trigonal NiIr₂ in P3̄m1 / HSE06 hybrid DFT / volume: 13.4 Å³ per atom
tetragonal AlB₄N₅ in I4̄, at 4 gigapascals / r2SCAN meta-GGA / volume: 6.6 Å³ per atom